rhombohedral Cs2CoU3O12 [No. 166]
functional: r2SCAN+U
electrons per atom (filled shells, Cs 5p): 5.9
band centre from the valence band top (filled shells, Cs 5p): -6.59 eV
electrons per atom (filled shells, Co 3d): 6.8
band centre from the valence band top (filled shells, Co 3d): -3.79 eV
electrons per atom (filled shells, U 6d): 1.7
band centre from the valence band top (filled shells, U 6d): -3.27 eV

hexagonal CaNi2Zn9 [No. 191]
functional: r²SCAN
electrons per atom (filled shells, Ni 3d): 9.1
band centre from the Fermi level (filled shells, Ni 3d): -1.71 eV
electrons per atom (filled shells, Zn 3d): 10
band centre from the Fermi level (filled shells, Zn 3d): -7.36 eV

monoclinic Sc4Mg5Ag2 [No. 10]
functional: r²SCAN
electrons per atom (filled shells, Sc 3d): 2.0
band centre from the Fermi level (filled shells, Sc 3d): -1.17 eV
electrons per atom (filled shells, Ag 4d): 9.7
band centre from the Fermi level (filled shells, Ag 4d): -5.51 eV

rhombohedral Rb3K3MgBr8 [No. 166]
functional: r2SCAN+rVV10
electrons per atom (filled shells, Rb 4p): 6.0
band centre from the valence band top (filled shells, Rb 4p): -8.84 eV
electrons per atom (filled shells, K 3p): 6.0
band centre from the valence band top (filled shells, K 3p): -11.55 eV
electrons per atom (filled shells, Br 4p): 5.8
band centre from the valence band top (filled shells, Br 4p): -0.65 eV